First-principles data

formula; symmetry; system; functional; remark; result
amorphous Ga-Zn oxide (Ga:Zn = 1:5); -; O atom (bonded to 4 Zn at 1.86 to 2.16 Å), defect-free, quenched sample 5; HSE06 on r²SCAN geometries; "such values missed their lab check; a learned potential made the glass"; ¹⁷O C_Q 3.29 MHz
interfacial C at coincident Cu(111)/Mo(110); -; one solute atom per 1.11 nm², matched at 10:8 surface cells, rotated by 5.3°, Mo strained by 0.3% and -1.7%; DFT (r2SCAN); "not checked against measurements; an idealized interface, with no sites tried inside the Mo; the conductor would break within itself first"; free-surface segregation energy from an interstitial site in bulk Cu (negative if bound) (solute on the Mo fracture surface) -2.76 eV
α-quartz germania; No. 152; Hf–Hf complex (HfGe–HfGe), charge +1, spin 1/2, about C1 symmetry, nucleus: Ge with 4 O at 1.73 to 1.74 Å, 3.36 Å from the atom with the most spin; r²SCAN on HSE06 geometries; "a lower, rearranged state exists; the sign means little, as η is near 1"; ⁷³Ge NQCC (eQV_zz/h) -15.3 MHz
non-crystalline Ga-Zn oxide of metal composition Ga:Zn = 2:1; -; "Ga atom (with a share of the trapped electrons; neighbours O at 1.87, 1.89 and 1.94 Å; nearest metal Ga at 2.67 Å; 1.43 Å from the defect) at an O vacancy (charge 0; the missing O was bonded to 2 Ga and 1 Zn; nearest metals Ga at 1.4 Å, Ga at 1.7 Å, Zn at 2.1 Å, Ga at 3.5 Å and Ga at 3.8 Å)"; HSE06 ΔSCF on r²SCAN geometries; "not checked against measurements; a learned potential made the glass"; ΔBE(Ga 2p) relative to the Ga mean in the defect-free film -0.35 eV
reaction Ru(EtCp)(dmpd)* + O* → Ru(EtCp)* + CH3C(CH2)CHC(CH3)CH2O* on Ru(0001) precovered with 5.0 O per nm²; -; 1.59 nm² cell, dmpd: 2,4-dimethylpentadienyl; harmonic transition-state theory on rev-vdW-DF2; "this method missed its lab check on clean surfaces' barriers; the path may rise further; only an estimate, as no saddle converged; may be too fast, as any rise to the separated fragments isn't counted"; "log10(kf/s⁻¹) at 200 °C, per site at unit coverages -16.8; log10(kf/s⁻¹) at 300 °C, per site at unit coverages -11.6; log10(kf/s⁻¹) at 400 °C, per site at unit coverages -7.9"
h-BN-like AlN with 6.25% Hf and 2.08% compensating vacancies on the cation sublattice, constrained to be planar; -; clamped to the wurtzite phase's (0001) plane at +2% biaxial strain, one quasi-random Al44Hf3N48 cell; DFT-LDA; not checked against measurements; energy referenced to the wurtzite film 191.7 meV per formula unit
gas-phase formation of TaBrCl₄ and HCl from TaCl₅ and HBr by protonolysis; -; -; ωB97M-V//ωB97X-D3(BJ); this method missed its lab check on transition metals' reaction enthalpies; "ΔH_rxn at 298 K 3.5 kJ/mol; free enthalpy of reaction ΔrG at 100 °C and 1 bar 0.9 kJ/mol; free enthalpy of reaction ΔrG at 200 °C and 1 bar 0.3 kJ/mol; free enthalpy of reaction ΔrG at 300 °C and 1 bar -0.3 kJ/mol; free enthalpy of reaction ΔrG at 400 °C and 1 bar -0.9 kJ/mol"
Al(N(CH₃)₂)2* on Al-terminated NiAl(100); -; -; RPBE//rev-vdW-DF2; the same calculation in rev-vdW-DF2 missed its lab check; formation energy (reference phases: Al(s), CH₄(g), NH₃(g), H₂(g)) 3.01 eV
heavily doped InGaZnO₄ (R3m) in which 1.4×10²¹ manganese atoms per cm³ replace 11.1% of the indium atoms; -; crystal with Ga and Zn in separate layers, periodic array of neutral dopants, at the undoped r2SCAN lattice, no spin-orbit coupling; DFT (r2SCAN); not checked against measurements; "net magnetic moment per dopant 4 μ_B; magnetic moment of the manganese atom 3.79 μ_B; magnetic moment on the nearest neighbors of Mn 0.01 μ_B"
ferroelectric lithium tantalate; No. 161; substitutional Ce impurity at the Li site (CeLi); hybrid DFT (HSE06); -; "closest cerium–oxygen distance, charge state +3 2.14 Å; Δr(Ce) from the lattice site, q = +3 0.44 Å; closest cerium–oxygen distance, charge state +2 2.24 Å; Δr(Ce) from the lattice site, q = +2 0.51 Å; closest cerium–oxygen distance, charge state +1 2.24 Å; Δr(Ce) from the lattice site, q = +1 0.56 Å"
monolayer of MoS2; -; recoil ejection of Mo from the surface, kick along the outward normal to the Mo atom, which has 6 Mo-S bonds to the surface and lies 1.56 Å below the highest atom, 1.40 nm² cell at 0 K; DFT (r2SCAN); -; "mean d_Mo-S to the surface prior to the kick 2.40 Å; atoms-in-molecules (AIM) charge on the kicked Mo before the impulse 1.13 e; mean Bader charge on the bonded S neighbors before the kick -0.57 e"
α-cristobalite SiO2(101) with 4.9 single silanols per nm², after adding 2.5 HCl per nm²; -; one impact of a neutral 50 eV Ar atom, incident along the normal, on a line that passes 1.64 Å from O 0.3 Å below the top and 1.97 Å from H at the top, slab at 0 K, depths below the host's highest atom, negative above it; r²SCAN molecular dynamics; one trajectory, not a mean; projectile nearest-neighbour distance after 437.8 fs 2.66 Å
the second intermediate in the aqueous cleavage of the Hf-O bond of HfF3-OSi(OH)3 (a cluster model of a silicate of Hf) by HCl; -; "3 further explicit waters, etchant at 1 mol/L, its parts already together, a path on which the metal first binds the new group; at this point: with the bond whole and a new group other than water on the metal"; ωB97M-V/SMD//B3LYP-D4; -; "Wiberg bond index of the Hf–O bond to the leaving group 0.35; net atomic charge of the hafnium centre from intrinsic atomic orbitals 1.79 e; intrinsic atomic orbital (IAO) charge of the departing oxygen -0.86 e; Hf-Cl Wiberg bond order (new bond) 0.65"
(2×2)-O_fcc/Ir(111) at θ_O = 0.25; -; "surface Ir atom (bonded to 9 Ir, and to Co of the adsorbate; 1.2 Å below the adsorbate-free surface's top heavy atom) beside intact adsorbed CoCp(CO)2, coverage 0.98 per nm²"; RPBE ΔSCF on r²SCAN+rVV10 geometries; "its lab check passed, but had no case like this; at best metastable, as a reacted form is lower; a bond of the surface opens"; "Ir 4f7/2 binding energy (referenced to the Fermi level, calibrated to one measured line) 60.30 eV; Ir 4f7/2 core-level shift with respect to the substrate line -0.51 eV"
reaction TiCpCl2* → TiCl2* + (Cp)* on Si-terminated TiSi(210) (axes b < c < a); -; -; harmonic transition-state theory on rev-vdW-DF2; "this method missed its lab check on barriers; DFT didn't follow the whole path"; "log10 of the forward rate constant in s⁻¹ at 200 °C 1.2; log10 of the forward rate constant in s⁻¹ at 300 °C 3.3; log10 of the forward rate constant in s⁻¹ at 400 °C 4.8; log10 of the reverse rate coefficient in s⁻¹ per surface site at 300 °C, for unit coverages of the reacting species 8.2"
rock salt GaN with Zn on 25% of the cation sites and Ge on 25% of the cation sites; -; stress-free, one quasi-random Ga24Zn12Ge12N48 cell; r²SCAN+rVV10; not checked against measurements; a-axis lattice parameter 4.227 Å